| Formula | Symmetry | Case | Method | Result |
|---|---|---|---|---|
| Sn2Co | I4/mcm | Va_{Co}⁰ defect, calculated in a cell of 24 atoms | PBEsol | mean density of states in a window of roughly ±0.4 eV centred on EF 0.560 states/eV per atom; spin polarisation near the Fermi level -1.65 %; net spin magnetic moment per cell 0.553 μB; largest local spin magnetic moment μ_spin 0.142 μB |
| ordered Ge0.5Si0.5O2 | P21 | (001) surface plane, d_slab = 7.0 Å | PBEsol | EA 5.13 eV |
| TiTa2NbC4 | R3m | Hf substituting for Ti, 1 in 4 | PET-MAD-S 1.6 (machine-learned potential) | ΔE_sub -0.06 eV |
| MoSiC2 | P3m1 | P_{C} defect (next to 4 Mo), on 1 of 16 sublattice sites | LDA | ΔE_sub -0.31 eV |
| AgCrS2 | R3m | (11-20) surface, 3.5 Å film | PBEsol | mean nearest-neighbour (NN) spacing 2.297 angstrom; slab thickness between the outermost nuclei 2.242 angstrom; smallest interatomic separation 2.234 angstrom |
| C40 VSi2 | P6222 | (0001) surface, 6.3 Å film | PBEsol | mean density of states in a window of roughly ±0.2 eV centred on EF 0.803 states/eV per atom; spin polarisation near the Fermi level -3.92 %; largest local spin magnetic moment μ_spin 0.807 μB |
| PtSnSe4 | C2/c | nanosheet, N = 2 layers | PBE+D3(BJ) | energy of cleavage 0.46 J m⁻² |
| CoFe4 | R-3m | - | PBE | lattice constant a 4.027 angstrom; length of lattice vector c 12.34 angstrom; crystal density 8.115 g/cm³; mean nearest-neighbour (NN) spacing 2.454 angstrom; smallest interatomic separation 2.447 angstrom |